Simulation summary

Within r2SCAN-D4//ωB97X-D3(BJ), the gas-phase protolysis Ti(CH$_3$CH(CH$_3$)O)4 + N$_2$H$_4$ → Ti(CH$_3$CH(CH$_3$)O)3(NH$_2$NH) + CH$_3$CH(CH$_3$)OH (remark: the same calculation in ωB97M-V missed its lab check on transition metals' reaction enthalpies) is found to have a reaction enthalpy at 298 K of 43.8 kJ/mol.

the gas-phase reaction HfCp2Cl2 + SiH(OSiH3)3 → HfHCpCl2 + Si(OSiH3)3(cyclo[CHCHCHCHCH]) (second reactant: a molecular model of a hydride; surface modeled: silica) was studied in PW6B95-D3(BJ)//ωB97X-D3(BJ) (remark: not checked against measurements), where its reaction enthalpy at 298 K equals 152.3 kJ/mol.

the protolysis reaction PtCl2(CO)2(g) + CH3C(O)OH(g) → Pt(CH3C(O)O)Cl(CO)2(g) + HCl(g) was studied in CCSD(T)//ωB97X-D3(BJ) (remark: the same calculation in ωB97M-V missed its lab check on transition metals' reaction enthalpies; a species has a lower, rearranged form), where its reaction enthalpy at 298 K equals 63.1 kJ/mol.

SiF$_4$ + HN(CH$_3$)$_2$ → SiF$_3$N(CH$_3$)$_2$ + HF (gas-phase protonolysis) was studied in CCSD(T)//ωB97X-D3(BJ), where its reaction enthalpy at 298 K equals 66.9 kJ/mol.

B(CH$_3$)(OCH$_3$)$_2$ + CH$_3$OH → B(OCH$_3$)$_3$ + CH$_4$ (gas-phase protonolysis) was studied in ωB97M-V//ωB97X-D3(BJ), where its reaction enthalpy at 298 K equals -124.0 kJ/mol, its Gibbs energy of reaction at 100 °C and 1 bar equals -110.1 kJ/mol, its Gibbs energy of reaction at 200 °C and 1 bar equals -106.2 kJ/mol, its Gibbs energy of reaction at 300 °C and 1 bar equals -102.2 kJ/mol and its Gibbs energy of reaction at 400 °C and 1 bar equals -98.1 kJ/mol.

Within r2SCAN-D4//ωB97X-D3(BJ), gas-phase protolytic ligand exchange between HfF$_4$ and CH$_3$C(O)OH forming Hf(CH$_3$C(O)O)F$_3$ and HF (remark: the same calculation in ωB97M-V missed its lab check on transition metals' reaction enthalpies) is found to have a reaction enthalpy at 298 K of 1.2 kJ/mol.

the gas-phase protolysis Ti(N(CH3)2)2Cl2 + N2H4 → Ti(N(CH3)2)2(NH2NH)Cl + HCl was studied in PBE0-D3(BJ)//ωB97X-D3(BJ) (remark: the same calculation in ωB97M-V missed its lab check on transition metals' reaction enthalpies), where its reaction enthalpy at 298 K equals 58.8 kJ/mol.

Within PW6B95-D3(BJ)//ωB97X-D3(BJ), Hf(OH)$_3$Cl + H$_2$O → Hf(OH)$_4$ + HCl (gas-phase protonolysis) (remark: the same calculation in ωB97M-V missed its lab check on transition metals' reaction enthalpies) is found to have a reaction enthalpy at 298 K of 40.8 kJ/mol.